Computed values

Formula, Space group, System, Method, Remark, Result, experimental value
ZnNi3O4, R-3m, "+2% biaxial strain in the (0001) plane, other dimensions held", GGA-PBEsol, -, mean distance to the nearest neighbour 2.108 Å; shortest distance from Ni to its first shell of neighbours 2.108 Å; longest distance from Ni to its first shell of neighbours 2.108 Å, -
Sc2AlGaSiO8, Cm, +1% biaxial strain in the (010) plane, PET-MAD-S 1.6 (machine-learned potential), -, "energy relative to the unstrained cell 2.322 meV/atom; mean in-plane stress, positive in tension 3.507 GPa", -
2H-WSe2, -, at 2 GPa, PBE+D3(BJ), -, static dielectric constant 13.8, WSe2 (P63/mmc) at ambient pressure: static permittivity 9 (along c)
Pt4Se7Te, Cm, "-2.4% biaxial strain in the (001) plane, other dimensions held", r2SCAN+D3(BJ), -, "density of states within about 0.4 eV of the Fermi level 0.258 states/eV per atom; energy relative to the unstrained cell 11.53 meV/atom; mean in-plane stress, positive in tension -3.756 GPa", -
MoReS2Te2, Imm2, "+2% biaxial strain in the (010) plane, other dimensions held", GGA-PBE, doubtful, density of states within about 0.4 eV of the Fermi level 0.419 states/eV per atom, -
HfO2, Pca21, -1% biaxial strain in the (001) plane, GGA-PBE, -, "hole mass (harmonic mean over directions) 1.944 m_e; energy relative to the unstrained cell 3.482 meV/atom; mean in-plane stress, positive in tension -4.649 GPa", -
Si7C, Cm, -, GFN1-xTB (tight binding), -, density of states within about 0.2 eV of the Fermi level 0.112 states/eV per atom, -
CdZn2Sb2, P-42m, -, PBE+D3(BJ), doubtful, density of states within about 0.2 eV of the Fermi level 0.221 states/eV per atom, -
Fe2Co3Ni3, Pmmm, +3% biaxial strain in the (001) plane, GGA-PBE, -, volume 11.4 Å³ per atom, -
InAlZnO4, R3m, -, HSE, -, calculated smallest direct gap 3.603 eV, -
Pb4SSe3, I4/mmm, +0.75% uniaxial strain along [001], GFN1-xTB (tight binding), -, "energy relative to the unstrained cell 1.281 meV/atom; uniaxial stress, positive in tension 2.128 GPa", -
CSi3, R3, -, GGA-PBEsol, -, volume 14.5 Å³ per atom, -